Hf2ZrS4Se2 [P1, no. 1], scandium at the zirconium position, site fraction 1/4 by PET-OMat-S+D3(BJ) (machine-learned potential) → substitution energy E_sub 0.02 eV
Cs3CdBr5 [I4/mcm, no. 140], aluminum at the cadmium position, site fraction 1/4 by TM (remark: doubtful: it includes the strain energy of another functional's geometry) → substitution energy E_sub 1.18 eV
BaSc2Te4 [Cmcm, no. 63], cadmium at the scandium position, site fraction 1/8 by vdW-DF3-opt2 (remark: doubtful: it includes the strain energy of another functional's geometry) → substitution energy E_sub 3.01 eV
L12 Ni3Fe [Pm-3m], Mn substituting for Ni, 1 in 24 by BEEF-vdW (remark: doubtful: it includes the strain energy of another functional's geometry) → substitution energy E_sub 0.27 eV
SnGe3 [P-1, no. 2], lead at the tin position (next to 2 Ge and 2 Sn), site fraction 1/8 by BEEF-vdW (remark: doubtful: it includes the strain energy of another functional's geometry) → substitution energy E_sub 0.51 eV
orthorhombic zinc silicon nitride, antimony at the silicon position, site fraction 1/8 by r²SCAN-L (remark: doubtful: it includes the strain energy of another functional's geometry) → substitution energy E_sub 6.16 eV
Hf4S7Te [Pm], Sb substituting for Te, 1 in 4 by PET-MAD-S 1.6 (machine-learned potential) (remark: doubtful: it includes the strain energy of another functional's geometry) → substitution energy E_sub 1.62 eV
Ba2Pt5Ga4 [Fmmm, no. 69], aluminum at the gallium position, site fraction 1/12 by r²SCAN+SOC (remark: doubtful: it includes the strain energy of another functional's geometry) → substitution energy E_sub -0.34 eV
Pb2SeTe [R3m, no. 160], phosphorus at the selenium position, site fraction 1/7 by DFT-LDA (remark: doubtful: it includes the strain energy of another functional's geometry) → substitution energy E_sub 1.76 eV
TiPt4Ni3Si8 [Pm, no. 6], gold at the platinum position (site 2 of 4), site fraction 1/8 by PET-OMat-S (machine-learned potential) → substitution energy E_sub 1.49 eV
CuCr2O4 [I41/amd], Ag substituting for Cu, 1 in 4 by DFT (PBEsol) → substitution energy E_sub 1.07 eV
ZrCu2Ga [P63/mmc, no. 194], titanium at the zirconium position, site fraction 1/8 by HSE06 hybrid DFT → substitution energy E_sub 0.76 eV
UNi4Al [F-43m, no. 216], thallium at the aluminum position, site fraction 1/4 by r2SCAN meta-GGA → substitution energy E_sub 1.47 eV
CaNi2Ga [C2/m, no. 12], sodium at the calcium position (20-fold site), site fraction 1/9 by HSE06 hybrid DFT (remark: doubtful: it includes the strain energy of another functional's geometry) → substitution energy E_sub 0.91 eV
Y2ScAlO6 [P21/c, no. 14], lutetium at the yttrium position, site fraction 1/8 by r2SCAN meta-GGA → substitution energy E_sub 0.20 eV
Ba4SrAu2O8 [I4/mmm, no. 139], lanthanum at the barium position, site fraction 1/12 by r²SCAN+D4 (remark: doubtful: it includes the strain energy of another functional's geometry) → substitution energy E_sub -1.58 eV